Computed values

Crystal, Space group, System, Theory, Result, experimental value
Ge₅C, #189, -, GFN1-xTB (tight binding), volume 19.7 Å³ per atom, -
ReB₄, #71, +0.75% biaxial strain parallel to (010), DFT (LDA), density of states within about 0.2 eV of the Fermi level 0.212 states/eV per atom, -
CuIn₂Al₃O₈, #8, +0.8% biaxial strain parallel to (001), DFT-PBE, volume 11.5 Å³ per atom, -
Li2Fe2SeO6, C2/m, -, PBE+U, volume 10.8 Å³ per atom, -
AlC, #194, -, PET-OMAD-S (machine-learned potential), volume 11.4 Å³ per atom, -
CdMnSe2, R-3m, -0.75% uniaxial strain along [0001], MACE-MPA-0 (machine-learned potential), "energy relative to the unstrained cell 0.255 meV/atom; uniaxial stress, positive in tension -0.488 GPa", -
V₃CrO₈, #65, +0.5% biaxial strain parallel to (001), hybrid DFT (HSE06), largest spin moment on one atom 2.310 μB, -
high quartz (SiO₂), -, -3% biaxial strain parallel to (0001), DFT-PBEsol, lattice constant a 4.931 Å; lattice constant c 5.756 Å; density 2.470 g/cm³; mean distance to the nearest neighbour 1.610 Å; shortest distance from Si to its first shell of neighbours 1.610 Å; longest distance from Si to its first shell of neighbours 1.610 Å, "unstrained SiO2 (β-quartz, P6222): a = 5.01, c = 5.47 Å, density 2.53 g/cm³ (high-temperature form)"
ordered Cs₂Hf₀.₅Ti₀.₅Cl₆, #166, -, PET-OMat-S (machine-learned potential), bulk modulus 8 GPa, -
VWC₂, #187, -, DFT-PBE, volume 11.5 Å³ per atom, -
ordered Hf₀.₇₅Zr₀.₂₅O₂, #115, -, DFT-PBE, density 9.133 g/cm³; mean distance to the nearest neighbour 2.071 Å; lattice constant a 3.608 Å; lattice constant c 10.54 Å; mean distance from the Zr site to its 4 nearest neighbours 2.075 Å, -
GeSe, -, "isolated sheet, ε_biax = +1.5% in plane", DFT-PBEsol, "energy relative to the unstrained cell 3.237 meV/atom; mean in-plane stress, positive in tension 0.960 N/m", -
Cr₂PI, #156, -, DFT (LDA), calculated band gap 0.00 eV, -
ordered GaP₀.₅As₀.₅, #156, +1.5% biaxial strain parallel to (0001), DFT (LDA), "energy relative to the unstrained cell 5.481 meV/atom; mean in-plane stress, positive in tension 2.730 GPa", -
ordered PbS₀.₅Se₀.₅, -, "isolated sheet, ε_biax = +2% in plane", LDA (VWN), mean electron mass 0.16 electron masses, -
Ba₂CrV₂O₉, #4, -, PBE+U, volume 15.6 Å³ per atom, -